First-principles data

## AuScGeS3 in Cmcm, orthorhombic
r²SCAN results
single-crystal elastic constant C11: 93.4 GPa
single-crystal elastic constant C12: 34.9 GPa
single-crystal elastic constant C13: 33.4 GPa
single-crystal elastic constant C22: 68.4 GPa
single-crystal elastic constant C23: 28.2 GPa
single-crystal elastic constant C33: 192 GPa